Calculated properties

r2SCAN+rVV10 predicts that a single Co adatom at a close-packed step on the Ag(100) surface (remark: this method missed its lab check on metal adatoms) has an E_ad at the lower side of the step edge (isolated-atom reference, negative = stable) of -3.285 eV.
RPBE gives a single Sn adatom at a close-packed step on the Ir(100) surface (remark: the same calculation in r2SCAN+rVV10 missed its lab check on metal adatoms) an E_ad at the lower side of the step edge (isolated-atom reference, negative = stable) of -5.036 eV.
r2SCAN+rVV10 predicts that a single Mn adatom at a B step (with a triangular microfacet) of Au(111) (remark: this method missed its lab check on metal adatoms; the adatom is metastable, as it's lower once it enters or rearranges the surface) has an E_ad at the lower side of the step edge (isolated-atom reference, negative = stable) of -3.712 eV.
r2SCAN+rVV10 gives a single Al atom adsorbed at the B step edge (triangular microfacet) of Re(0001) (remark: this method missed its lab check on metal adatoms) an E_ad at the lower side of the step edge (isolated-atom reference, negative = stable) of -4.747 eV.
r2SCAN+rVV10 predicts that a single Au adatom at a type-A step edge (square microfacet) of Rh(111) (remark: this method missed its lab check on metal adatoms; the slab's magnetism may be an artefact) has an E_ad at the lower side of the step edge (isolated-atom reference, negative = stable) of -4.244 eV.